According to LAK on r²SCAN geometries, an O atom (bonded to 4 In; 3.53 Å from the defect) at an O vacancy holding two H (charge +2; as one H on metal and a hydroxyl; the missing O was bonded to 3 In and 1 Ga; nearest metals Ga at 2.0 Å, In at 2.1 Å, In at 2.2 Å, In at 2.4 Å and In at 3.6 Å) in amorphous In-Ga oxide (In:Ga = 3:1) (remark: such values missed their lab check; a learned potential made the glass) has a ¹⁷O C_Q of -1.59 MHz.